Computed values

BaRhPd7Bi24 (R3); r²SCAN+rVV10; elastic shear modulus: 21 GPa; Young modulus: 57 GPa
CuTaS$_{3}$ (copper tantalum sulfide) (Pnma); r2SCAN meta-GGA; elastic shear modulus: 28 GPa; Young modulus: 71 GPa
NiMn$_{4}$O$_{5}$ (nickel manganese oxide) (I4/m); r²SCAN+U; elastic shear modulus: 73 GPa; Young modulus: 192 GPa
cubic FeV$_{2}$O$_{4}$; r²SCAN+U; elastic shear modulus: 57 GPa; Young modulus: 155 GPa
FeNi$_{2}$Te (iron nickel telluride) (I4/mmm); r2SCAN meta-GGA; elastic shear modulus: 23 GPa; Young modulus: 56 GPa
Zn2AuAlSe4 (R-3m); r2SCAN meta-GGA; elastic shear modulus: 22 GPa; Young modulus: 60 GPa
Zr$_{8}$Ge$_{3}$Si$_{12}$P (Pmm2); r2SCAN meta-GGA; elastic shear modulus: 82 GPa; Young modulus: 203 GPa
VRu8Si7 (Pm-3m); r2SCAN meta-GGA; elastic shear modulus: 112 GPa; Young modulus: 296 GPa
Pd-Zn-Al compound Pd$_{2}$ZnAl (I4/mmm); r2SCAN meta-GGA; elastic shear modulus: 42 GPa; Young modulus: 117 GPa
CsReSiN$_{4}$ (P$\bar{3}$m1); r²SCAN+rVV10; elastic shear modulus: 32 GPa; Young modulus: 81 GPa
TlTi$_{5}$O$_{4}$Te$_{2}$ (P4/mmm); r2SCAN meta-GGA; elastic shear modulus: 24 GPa; Young modulus: 66 GPa
Al$_{4}$Sn$_{3}$Ta$_{3}$S$_{20}$ (aluminum tin tantalum sulfide) (P1); r2SCAN meta-GGA; elastic shear modulus: 15 GPa; Young modulus: 39 GPa
AlNbCl8 (P41); r²SCAN+rVV10; elastic shear modulus: 4 GPa; Young modulus: 11 GPa
Zr-Tc-Al compound Zr$_{2}$TcAl$_{3}$ (P6$_{3}$/mmc); r2SCAN meta-GGA; elastic shear modulus: 89 GPa; Young modulus: 221 GPa
K$_{2}$AlBrCl$_{4}$ (Pbcm); r²SCAN+rVV10; elastic shear modulus: 5 GPa; Young modulus: 13 GPa
Ca$_{3}$Ru$_{4}$Ge$_{4}$ (calcium ruthenium germanide) (I$\bar{4}$3m); r2SCAN meta-GGA; elastic shear modulus: 46 GPa; Young modulus: 122 GPa
Ir$_{2}$TaO$_{6}$ (iridium tantalum oxide) (P4$_{2}$/mnm); r2SCAN meta-GGA; elastic shear modulus: 91 GPa; Young modulus: 246 GPa
K$_{3}$Mo$_{2}$O$_{8}$ (potassium molybdenum oxide) (C2/c); r²SCAN+U; elastic shear modulus: 11 GPa; Young modulus: 30 GPa
CdAl$_{4}$B$_{7}$ (cadmium aluminum boride) (P$\bar{3}$m1); r2SCAN meta-GGA; elastic shear modulus: 75 GPa; Young modulus: 187 GPa
PbHfTi$_{2}$O$_{8}$ (lead hafnium titanium oxide) (C2/c); r²SCAN+rVV10; elastic shear modulus: 68 GPa; Young modulus: 179 GPa
As$_{2}$O$_{5}$ (arsenic anhydride) (P2$_{1}$/c); r2SCAN meta-GGA; elastic shear modulus: 71 GPa; Young modulus: 173 GPa
Ca4CuB3N6 (Im-3m); r²SCAN+rVV10; elastic shear modulus: 44 GPa; Young modulus: 115 GPa
SrPt$_{4}$P$_{6}$ (strontium platinum phosphide) (P2$_{1}$/c); r2SCAN meta-GGA; elastic shear modulus: 68 GPa; Young modulus: 176 GPa
In$_{31}$MoSe$_{40}$S$_{8}$ (P1); r²SCAN+rVV10; elastic shear modulus: 22 GPa; Young modulus: 57 GPa